With r2SCAN+U, we obtain for RaLa2Mn2O7 (space group I4/mmm, No. 139) a La 5d electron count per atom (filled states) of 1.2, a La 5d-band center vs. E_F (occupied states) of -4.06 eV, a La 4f electron count per atom (filled states) of 0.2, a La 4f-band center vs. E_F (occupied states) of -3.26 eV, a Mn 3d electron count per atom (filled states) of 5.0 and a Mn 3d-band center vs. E_F (occupied states) of -4.33 eV.